Computed values

With BLYP, we obtain for the V_{Si}× defect (site 2 of 2) in InSi₂TaO₈ (space group I4̄m2) (36 atoms/cell) a net magnetic moment of the simulation cell (spin only) of 4 Bohr magnetons and a largest single-site spin moment (m_max) of 0.769 Bohr magnetons.